{"compound": "O_C with added H near the interface of SiO₂ on the 4H polytype of SiC, (11-20) face", "system": "2.5 Å into the 4H-SiC from interface 1", "method": "r2SCAN meta-GGA", "remark": "one site in one model; one charge is only metastable; includes a wider rearrangement of the stack; the same calculation in HSE06 missed its lab check", "transition level above valence band of 4H-SiC (+2/+1) [eV]": -0.52}